Calculations on CoRuPt2Ni3 (Imm2, orthorhombic) with PET-OMat-S (machine-learned potential) yield a volume of 12.8 A^3/atom.